Calculations on a Sn–C defect pair (Sn_Si–Cᵢ) in diamond cubic Si [Fd3̄m] (charge +1, Cs symmetry, local vibrational mode: the highest of 2) with r2SCAN yield a harmonic wavenumber of 988 cm-1, a harmonic wavenumber (64-site cell, one k-point) of 987 cm-1 and a harmonic wavenumber (¹³C in place of ¹²C at the defect's C) of 957 cm-1.